DFT results

We ran HSE06 on C interstitial close to the Si(001)/Si4O5N2 interface (0.7 Å into the Si from interface 2, bonded to 1 H + 3 Si at charge +2, bonded to 3 Si at charge -2) (remark: one site in one model; one charge is only metastable; includes a wider rearrangement of the stack; its rebonding leaves an atom further out short of a bond; this method missed its lab check) and found that its 0/-1 trap level above the silicon valence band edge is 1.28 eV, its trap level depth Ec − Et for the 0/-1 transition, relative to Ec of silicon is -0.15 eV, its (0/-1) charge transition level above the a-Si4O5N2 VBM is 3.49 eV and its trap depth below the conduction band of amorphous Si4O5N2, 0/-1 transition is 2.51 eV.
We ran HISS on an O vacancy near the interface of HfO2/SiO2 on Si(110) (0.2 Å into the amorphous SiO2 from interface 1, the upper (110) face of Si against SiO2, at a site bonded to 2 Si) (remark: one site in one model; one charge is only metastable; the same calculation in HSE06 missed its lab check) and found that its +1/0 trap level above the silicon valence band edge is -2.38 eV and its 0/-1 trap level above the silicon valence band edge is 3.38 eV.
When H interstitial close to the Si(111)/SiO2 interface (z = 0.1 Å into a-SiO2 (z = 0 at interface 1), nearest bonded atoms 2 Si at q = +1 and 1 Si at q = -1) is calculated with HISS (remark: one site in one model; a metastable level in HSE06; its rebonding leaves an atom further out short of a bond; the same calculation in HSE06 missed its lab check), the 0/-1 trap level above the silicon valence band edge is 0.80 eV.
When a Si vacancy near the Si3N4/Si(111) interface (0.7 Å from interface 1 into the Si, bonds to 1 N and 3 Si) is calculated with TASK (remark: one site in one model; one charge is only metastable; a nearby site is lower; a lower state of another sort isn't counted; the same calculation in HSE06 missed its lab check), the -1/-2 trap level above the silicon valence band edge is 1.12 eV.